[hybrid DFT (HSE06)] LaCo2Al in #166: bulk modulus = 67 GPa
[PET-OMAD-S (machine-learned potential)] Ag8BC3 in #221 (remark: doubtful: the cell and its end members may not have kept one structure): energy of mixing from Ag2B and Ag2C in the Fm-3m structure = -8.263 meV/atom
[rVV10] Ca3Sb2S4Te2 in #166: volume = 26.9 Å³/atom
[DFT (PBEsol)] CuTlTe2 in I-42d: lowest optical phonon at the zone centre (negative if imaginary) = 36.65 cm⁻¹
[DFT (r2SCAN)] InAsO4 in #65 (remark: without LO-TO splitting): highest zone-center phonon frequency = 800 cm-1
[DFT (r2SCAN)] ScInAlGaN4 in #8: calculated band gap = 2.31 eV
[evGW@r²SCAN] MgCN2 in #166, under biaxial strain of -2% in the (0001) plane: calculated band gap = 6.99 eV
[r²SCAN+D3(BJ)] Hg6SeS5 in #1: mean distance from S to its 2 nearest neighbours = 2.384 Å
[DFT (r2SCAN)] RuRh3 in #221: bulk modulus = 297 GPa
[HSEsol] Nb2MoRu in P4/mmm: density of states within about 0.2 eV of the Fermi level = 0.265 states/eV per atom, mean Fermi velocity = 8.222 10⁵ m/s
[DFT (r2SCAN)] Sr2ZnSbBi in #36: mean electron effective mass = 0.09 m_e
[DFT (PBEsol)] Ag2CdSiSe2Te2 in #42: bulk modulus = 52 GPa